Crystal; Space group; System; Theory; Calculated widest gap near the Fermi level [eV]; Calculated gap between filled and empty levels [eV]
InAlAsSb; Pm; Se substitutional on Sb (next to 1 Al and 3 In), on 1 of 6 sublattice sites; r2SCAN meta-GGA; 0.510; 0.000
Bi2Si3O9; P63/m; Mn substitutional on Si, on 1 of 6 sublattice sites; r2SCAN meta-GGA; 1.028; 1.028